Task: estimate the rev-vdW-DF2 result for H2 on Al-terminated RuAl(100) with 22.3 O atoms per nm² preadsorbed (slab area 1.07 × 10⁻¹⁴ cm² per cell) (remark: the surface itself rearranges; may include a further rebuilding of the surface).
Answer: net Bader charge on the adsorbate 0.00 e, work function change on adsorption -0.01 eV and highest harmonic wavenumber of the adsorbate 4283 cm-1

Q: What does r2SCAN+rVV10 give for hexafluorobutadiene adsorbed on aminated monoclinic HfO2(001), with 3.8 bridging NH2 and 3.8 bridging OH per nm² (molecular adsorption, coverage 0.95 nm⁻²) (remark: the surface is metastable, as it has a lower form; at best metastable, as a reacted form is lower in r2SCAN+rVV10)?
A: The net Bader charge on the adsorbate is -0.04 e and the vacuum level shift on adsorption is -0.20 eV.

Task: estimate the r2SCAN+rVV10 result for AlEt3 adsorbed on a free monolayer of WS2 (coverage 0.72 per nm², intact).
Answer: net Bader charge on the adsorbate 0.00 e and vacuum level shift on adsorption 0.12 eV

Q: What does rev-vdW-DF2 give for HCl on Si-terminated NbSi2(10-12) with 9.1 Cl atoms per nm² preadsorbed (slab area 1.53 × 10⁻¹⁴ cm² per cell) (remark: the surface itself rearranges; the layer rearranges into a lower form than its reference; the search may have missed a lower arrangement of the layer; may include a further rebuilding of the surface)?
A: The net Bader charge on the adsorbate is -0.01 e, the work function change on adsorption is 0.26 eV and the highest harmonic wavenumber of the adsorbate is 2755 cm-1.

Q: What does rev-vdW-DF2 give for AlH(CH3) adsorbed on Al/Ir-terminated IrAl(110) precovered with 2.9 PF3 per nm² (1.02 nm² cell) (remark: a bond is so stretched that an adsorbate may be little more than its pieces)?
A: The net Bader charge on the adsorbate is 1.14 e, the work function change on adsorption is -0.33 eV and the highest harmonic wavenumber of the adsorbate is 3027 cm-1.

Task: estimate the rev-vdW-DF2 result for SiHCl2 adsorbed on Ru/Si-terminated CsCl-type RuSi(110) precovered with 2.1 tmm per nm² (0.97 nm² cell, tmm: trimethylenemethane).
Answer: net Bader charge on the adsorbate -0.16 e, work function change on adsorption 0.34 eV and highest harmonic wavenumber of the adsorbate 2114 cm-1

Task: estimate the r2SCAN+rVV10 result for MgCp2 adsorbed on bare anatase TiO2(101) (molecular adsorption, coverage 0.86 nm⁻²) (remark: partly dissociated, with a bond stretched by over 18%).
Answer: net Bader charge on the adsorbate 0.48 e and vacuum level shift on adsorption -0.05 eV

Q: What does rev-vdW-DF2 give for CH3 on (CH3)3CN-precovered Mo(321) (3.0 (CH3)3CN/nm²) (slab area 1.67 × 10⁻¹⁴ cm² per cell) (remark: the layer has a lower arrangement that the search missed; the search may have missed a lower arrangement of the layer)?
A: The net Bader charge on the adsorbate is -0.47 e, the work function change on adsorption is -0.03 eV and the highest harmonic wavenumber of the adsorbate is 2981 cm-1.

Q: What does rev-vdW-DF2 give for SiHBr2 adsorbed on Si-terminated Mo5Si3(110)?
A: The net Bader charge on the adsorbate is -0.36 e, the work function change on adsorption (one adsorbate per 1.01 nm²) is 0.34 eV and the highest harmonic wavenumber of the adsorbate is 1494 cm-1.

Task: estimate the rev-vdW-DF2 result for H2(ads) on Si-terminated t-WSi2(112) (Cl precoverage = 9.6 nm⁻²) (slab area 1.24 × 10⁻¹⁴ cm² per cell) (remark: a stray imaginary mode, so a lower structure may lie near; the surface itself rearranges; the layer rearranges into a lower form than its reference; the search may have missed a lower arrangement of the layer; may include a further rebuilding of the surface).
Answer: net Bader charge on the adsorbate 0.00 e, work function change on adsorption 0.00 eV and highest harmonic wavenumber of the adsorbate 4297 cm-1

Q: What does rev-vdW-DF2 give for CH2 on Si-terminated NiSi2(111) with 7.8 O atoms per nm² preadsorbed (slab area 1.15 × 10⁻¹⁴ cm² per cell) (remark: the surface itself rearranges; the layer rearranges into a lower form than its reference; an adsorbed state may be short-lived; the layer has a lower arrangement that the search missed; the search may have missed a lower arrangement of the layer; may include a further rebuilding of the surface)?
A: The net Bader charge on the adsorbate is -0.81 e, the work function change on adsorption is -0.16 eV and the highest harmonic wavenumber of the adsorbate is 3066 cm-1.

Task: estimate the rev-vdW-DF2 result for Hf(MeCp)(CH3) adsorbed on Si-terminated HfSi(210) (axes b < c < a).
Answer: net Bader charge on the adsorbate 0.27 e, work function change on adsorption (one adsorbate per 1.07 nm²) -0.84 eV and highest harmonic wavenumber of the adsorbate 3139 cm-1

Task: estimate the r2SCAN+rVV10 result for CH4 on GaN(10-10) with full NH2 coverage of the top Ga atoms and full H coverage of the top N atoms (one per atom) (molecular adsorption, coverage 1.01 nm⁻²).
Answer: net Bader charge on the adsorbate -0.01 e and vacuum level shift on adsorption -0.02 eV

Q: What does r2SCAN+rVV10 give for Co(CO)3(NO) on Si(111) terminated by one H atom per surface Si atom (molecular adsorption, coverage 0.87 nm⁻²)?
A: The net Bader charge on the adsorbate is -0.02 e and the vacuum level shift on adsorption is 0.02 eV.

Task: estimate the rev-vdW-DF2 result for SiH3 adsorbed on Si-terminated IrSi(011) (axes b < a < c) precovered with 8.9 CH3 per nm² (1.57 nm² cell) (remark: the layer has a lower arrangement that the search missed).
Answer: net Bader charge on the adsorbate 0.53 e, work function change on adsorption -0.04 eV and highest harmonic wavenumber of the adsorbate 2233 cm-1

Task: estimate the r2SCAN+rVV10 result for hydroxylated MgO(111) carrying 13.1 bridging OH per square nanometre, with adsorbed WF6 (molecular adsorption, coverage 1.09 nm⁻²) (remark: at best metastable, as a reacted form is lower in r2SCAN+rVV10; a bond of the surface opens).
Answer: net Bader charge on the adsorbate -0.55 e and vacuum level shift on adsorption 3.50 eV

Task: estimate the rev-vdW-DF2 result for BF2 on Rh(100).
Answer: net Bader charge on the adsorbate -0.09 e, work function change on adsorption (one adsorbate per 1.16 nm²) 0.35 eV and highest harmonic wavenumber of the adsorbate 1171 cm-1

Q: What does r2SCAN+rVV10 give for SiMe2(NMe2)2 adsorbed on bare Cu(100) (molecular adsorption, coverage 0.99 nm⁻²)?
A: The net Bader charge on the adsorbate is 0.00 e and the work function change on adsorption is -1.71 eV.

Task: estimate the rev-vdW-DF2 result for TiF4 on the Si-terminated (111) facet of TiSi2 (C54 structure) after preadsorption of 8.8 CH3 per nm² (slab area 1.36 × 10⁻¹⁴ cm² per cell) (remark: the surface itself rearranges; may include a further rebuilding of the surface).
Answer: net Bader charge on the adsorbate -0.16 e, work function change on adsorption 0.44 eV and highest harmonic wavenumber of the adsorbate 749 cm-1

Q: What does rev-vdW-DF2 give for PtCl2(CO)2 adsorbed on Si-terminated PtSi(011) (axes b < a < c) precovered with 2.5 H per nm² (1.58 nm² cell) (remark: a pose with a barely broken bond is lower; an adsorbed state may be short-lived; it may split as it lands)?
A: The net Bader charge on the adsorbate is -1.34 e, the work function change on adsorption is 0.33 eV and the highest harmonic wavenumber of the adsorbate is 2067 cm-1.

Q: What does rev-vdW-DF2 give for atomic O on Ir (211) pre-dosed with MeCp at 1.6 nm⁻² (slab area 1.82 × 10⁻¹⁴ cm² per cell)?
A: The net Bader charge on the adsorbate is -0.77 e, the work function change on adsorption is 0.07 eV and the highest harmonic wavenumber of the adsorbate is 559 cm-1.

Task: estimate the rev-vdW-DF2 result for Zr(cyclo[CCHCHCHCH])CpCl2 adsorbed on Si-terminated ZrSi2(021) (axes c < a < b).
Answer: net Bader charge on the adsorbate -0.97 e, work function change on adsorption (one adsorbate per 1.53 nm²) -1.34 eV and highest harmonic wavenumber of the adsorbate 3164 cm-1

Q: What does rev-vdW-DF2 give for adsorbed AlI3 on the Al-terminated (001) surface of θ-CuAl2 with a hexafluoroacetylacetonate (hfac) precoverage of 2.2 per nm² (1.83 nm² cell, hfac: hexafluoroacetylacetonate) (remark: the surface itself rearranges; the layer rearranges into a higher form than its reference, and a lower one may exist; an adsorbed state may be short-lived; the layer has a lower arrangement that the search missed; the search may have missed a lower arrangement of the layer)?
A: The net Bader charge on the adsorbate is 0.07 e, the work function change on adsorption is -0.02 eV and the highest harmonic wavenumber of the adsorbate is 390 cm-1.

Task: estimate the rev-vdW-DF2 result for Co(Me-amd)2 adsorbed on Co/Si-terminated CoSi(100) precovered with 14.1 Si per nm² (1.56 nm² cell, Me-amd: N,N'-dimethylacetamidinate) (remark: the surface itself rearranges).
Answer: net Bader charge on the adsorbate -1.59 e, work function change on adsorption -1.45 eV and highest harmonic wavenumber of the adsorbate 3069 cm-1

Task: estimate the rev-vdW-DF2 result for atomic O on mixed-terminated (Al/Co) CoAl(110) precovered with 6.6 CO species per nm² (slab area 0.91 × 10⁻¹⁴ cm² per cell).
Answer: net Bader charge on the adsorbate -1.49 e, work function change on adsorption 0.09 eV and highest harmonic wavenumber of the adsorbate 536 cm-1

Q: What does rev-vdW-DF2 give for Co(tmeda)Cl2 adsorbed on Si-terminated CoSi2(111) precovered with 5.4 CH3 per nm² (1.49 nm² cell, tmeda: tetramethylethylenediamine) (remark: the surface itself rearranges)?
A: The net Bader charge on the adsorbate is -0.89 e, the work function change on adsorption is -0.53 eV and the highest harmonic wavenumber of the adsorbate is 3061 cm-1.

Task: estimate the r2SCAN+rVV10 result for SiH2(NEt2)2 adsorbed on bare InP(110) (molecular adsorption, coverage 0.51 nm⁻²).
Answer: net Bader charge on the adsorbate 0.05 e and vacuum level shift on adsorption -0.76 eV

Task: estimate the r2SCAN+rVV10 result for HBr adsorbed on GaAs(100)-(2×2), ending in As dimers with one H each (coverage 0.78 per nm², intact).
Answer: net Bader charge on the adsorbate -0.08 e and vacuum level shift on adsorption 0.14 eV

Q: What does rev-vdW-DF2 give for CH3 adsorbed on Si-terminated tetragonal MoSi2(112) precovered with 2.4 (CH3)3CN per nm² (slab area 1.65 × 10⁻¹⁴ cm² per cell)?
A: The net Bader charge on the adsorbate is -0.65 e, the work function change on adsorption is -0.03 eV and the highest harmonic wavenumber of the adsorbate is 3053 cm-1.

Task: estimate the rev-vdW-DF2 result for Ni(CH3NC(CH3)NCH2)(Me-amd) adsorbed on Ni/Si-terminated NiSi(010) (axes b < a < c) (Me-amd: N,N'-dimethylacetamidinate) (remark: the surface itself rearranges).
Answer: net Bader charge on the adsorbate -1.78 e, work function change on adsorption (one adsorbate per 1.73 nm²) -1.41 eV and highest harmonic wavenumber of the adsorbate 3081 cm-1

Q: What does r2SCAN+rVV10 give for Zr(NEtMe)4 adsorbed on bare Ti(0001) (coverage 0.64 per nm², intact) (remark: may include a change of the slab's magnetic state; the slab's magnetism is unchecked; the slab's magnetism is probably much exaggerated; at best metastable, as a reacted form is lower in r2SCAN+rVV10; some Bader basins are ill defined)?
A: The net Bader charge on the adsorbate is -1.46 e.

Q: What does r2SCAN+rVV10 give for CF2 on Ge(110) terminated by one H atom per surface Ge atom (molecular adsorption, coverage 0.74 nm⁻²) (remark: at best metastable, as a reacted form is lower in r2SCAN+rVV10)?
A: The net Bader charge on the adsorbate is -0.19 e and the vacuum level shift on adsorption is 0.31 eV.